Calculated properties

formula	case	functional	shortest distance from the molecule's O to the surface's Zr [Å]	Δz of the precursor's Ru from the undisturbed layer's top heavy atom, positive above it [Å]	adsorbate net charge from Bader analysis [e]
hydroxylated monoclinic ZrO2(-111) with 4.5 bridging OH nm⁻²	tricarbonyl(trimethylenemethane)ruthenium adsorbed on a full inhibitor layer of butanethiol (bound by BuSH + OH* → C4H9S* + H2O; 3.0 per nm²), less one molecule per cell,, in-plane cell area 1.33 nm²	r2SCAN+rVV10	2.49	-0.5	-0.02